Simulation summary

Cl* on Si-terminated PtSi(011), axes b < a < c, pre-covered by 6.3 Cl*/nm², 1.58 nm² surface supercell
functional: rev-vdW-DF2
remark: the layer rearranges into a higher form than its reference, and a lower one may exist
shortest bond from adsorbate Cl to surface Si: 2.07 Å